First-principles data

C15 ZrMo2, Hf replacing Zr, dopant: Hf, 12.5%
functional: r²SCAN
DOS near E_F (about ±0.4 eV): 0.556 states/eV per atom

tetragonal AlCu (P4/mmm)
functional: r2SCAN+rVV10
DOS near E_F (about ±0.4 eV): 0.276 states/eV per atom

Pd5CdAs (P4/mmm), Zn substituting for Pd (12-fold site), 20% Zn
functional: r²SCAN
DOS near E_F (about ±0.4 eV): 0.334 states/eV per atom

hexagonal NiSe
functional: PW91
DOS near E_F (about ±0.4 eV): 0.681 states/eV per atom

C15 HfV2, W replacing Hf, dopant: W, 25%
functional: GGA-PBEsol
DOS near E_F (about ±0.4 eV): 1.566 states/eV per atom

cubic LaAg2Mg (Fm-3m)
functional: r²SCAN
DOS near E_F (about ±0.4 eV): 0.708 states/eV per atom

tetragonal IrPd2NiGe2 (P4/nmm), In replacing Pd (9-fold site), dopant: In, 25%
functional: GGA-PBE
DOS near E_F (about ±0.4 eV): 0.370 states/eV per atom

hexagonal TaN (P-6m2), Nb replacing Ta, doped at 1 in 18, biaxially strained by -2.4% in the (0001) plane
functional: GGA-PBEsol
DOS near E_F (about ±0.4 eV): 0.052 states/eV per atom

monoclinic TiWAl6 (C2/m), Ga replacing Al (next to 8 Al, 2 Ti and 2 W), 1 in every 18 substituted
functional: r²SCAN
DOS near E_F (about ±0.4 eV): 0.237 states/eV per atom

rhombohedral SnSiGe2 (R3m), neutral Ge antisite on the Si site (site 2 of 2), 32 atoms per supercell
functional: GGA-PBEsol
DOS near E_F (about ±0.4 eV): 0.090 states/eV per atom

monoclinic NiPd2Sb4 (Cm)
functional: GGA-PBEsol
DOS near E_F (about ±0.4 eV): 0.476 states/eV per atom
excess enthalpy over a mechanical mixture of C2/m Ni3Sb4 and C2/m Pd3Sb4: 12.85 meV per atom

monoclinic Ag2CuNiAu4Sn4 (C2/m)
functional: GGA-PBE
DOS near E_F (about ±0.4 eV): 0.412 states/eV per atom
excess enthalpy over a mechanical mixture of Cmcm AgCuAu2Sn2 and Cmcm AgNiAu2Sn2: 0.824 meV per atom

monoclinic Hf3TaTi4Si8 (Pm)
functional: r²SCAN
DOS near E_F (about ±0.4 eV): 0.367 states/eV per atom

Ir3In (Pm-3m)
functional: BLYP
DOS near E_F (about ±0.4 eV): 1.001 states/eV per atom

trigonal TaMoS3Se (P3m1), neutral Ta vacancy defect, 24 atoms per supercell
functional: optB88-vdW
DOS near E_F (about ±0.4 eV): 0.201 states/eV per atom

hexagonal SbVS4 (P-6m2), Pb replacing Sb, 1 in every 4 substituted
functional: vdW-DF-cx
DOS near E_F (about ±0.4 eV): 0.595 states/eV per atom
spin polarisation of the electronic states near the Fermi level: -9.40 %
largest single-site spin moment (m_max): 0.426 μ_B